Calculated properties

hexagonal V4GeC2S [P-6m2]; DFT (r2SCAN); volume 11 Å³/atom
monoclinic Na2Sb4O7 [C2/c]; DFT (r2SCAN); mean Bader basin volume (Na) 8.9 Å³; mean Bader basin volume (Sb) 25.7 Å³; mean Bader basin volume (O) 16.2 Å³
monoclinic C7H2NBr2Cl [P2_1/m]; r²SCAN+rVV10; hole mass (at 11° from c) 1.4 m_e; hole mass (at 11° from the normal to the bc plane) 3.1 m_e; hole mass (along b) 4.1 m_e
orthorhombic calcium zinc tungsten nitride Ca2ZnWN4 [Pmn2_1]; DFT (r2SCAN); gap slope with pressure 24.9 meV/GPa; theoretical gap slope with log volume -2.63 eV; theoretical least direct gap slope with log volume -2.89 eV; hydrostatic bulk modulus 106 GPa